Calculated properties

| crystal | system | theory | remark | result |
|---|---|---|---|---|
| O interstitial near the amorphous HfO2/amorphous SiO2 interface | 4.0 Å into the amorphous SiO2 from interface 1, bonded to 2 O at charge +2, bonded to 3 Hf at charge -2 | r²SCAN | one site in one model; the defect moves or rebonds away from this site; not converged with the cell's size; its depth differs with its charge; the same calculation in HSE06 missed its lab check | effective correlation energy U (charge -1) -0.40 eV |
| interstitial H in amorphous In2O3 | mean over samples, Fermi level at the conduction band minimum, against ½H2 | DD-PBE0 | a learned potential made the glass; the activation energy is too high, to judge by measurements | lowest formation energy plus long-range migration barrier (charge +1) -0.09 eV |
| InP | O substitutional on P neighboring a Si substitutional on In (OP–SiIn), in its lowest form at each charge | DD-r2SCAN | - | lowest principal value of the elastic dipole (positive if it expands the crystal) (charge 0) -20.5 eV; middle principal value of the elastic dipole (positive if it expands the crystal) (charge 0) -18.2 eV; highest principal value of the elastic dipole (positive if it expands the crystal) (charge 0) -5.8 eV |
| a-InGaO (In:Ga = 3:1) | O atom (bonded to 1 In and 2 Ga; 3.18 Å from the defect) at an O vacancy (charge +2; the missing O was bonded to 2 In and 1 Ga; nearest metals Ga at 2.1 Å, In at 2.5 Å, In at 2.7 Å, In at 3.1 Å and In at 3.2 Å) | r²SCAN | not checked against measurements; a learned potential made the glass; without the cell's charged background, about 0.2 eV higher per unit of positive charge; with the core hole its sign may differ | initial-state O 1s binding-energy shift (relative to its element's mean in the defect-free film) -0.03 eV; initial-state O 1s binding-energy shift (relative to the same atom without the defect) 0.12 eV |
| initially bare α-Al2O3(1-102), after adsorbing 12.3 HF per nm² | removal of one surface atom as H2O(g), 1.22 nm² cell | r2SCAN+rVV10 | not checked against measurements; a rebuilt layer, which a real surface needn't reach; an upper bound | removal energy (at the easiest site found, with any ligands taken from the surface) 0.86 eV |
| clean (101) face of TiO2 in the anatase structure | surface Ti atom (bonded to 5 O, and to N of the adsorbate; 0.7 Å below the adsorbate-free surface's top heavy atom; one of 2 alike) beside intact adsorbed SiMe2(NMe2)2, coverage 0.86 per nm² | r2SCAN ΔSCF on r2SCAN+rVV10 geometries | its lab check passed, but had no case like this; less sure for a transition metal in a compound | initial-state part of the Ti 2p3/2 shift (relative to the substrate's own line) -0.12 eV |
| tetragonal (P42/nmc) ZrO2 with Zn on 6.25% of the cation sites and W on 6.25% of the cation sites | stress-free, one quasi-random Zr28Zn2W2O64 cell | r2SCAN+rVV10 | the tetragonal cell is distorted, and is tetragonal only on average | density 6.280 g/cm³; effective polar phonon frequency 199 cm-1 |
| a-InGaO (In:Ga = 1:2) | O atom (bonded to 1 In and 2 Ga; 2.50 Å from the defect) at an O vacancy (charge +2; the missing O was bonded to 3 Ga; nearest metals Ga at 1.8 Å, Ga at 2.1 Å, Ga at 2.8 Å, In at 3.1 Å and Ga at 3.5 Å) | LAK on r2SCAN geometries | such values missed their lab check; a learned potential made the glass | quadrupole coupling C_Q of ¹⁷O 3.47 MHz |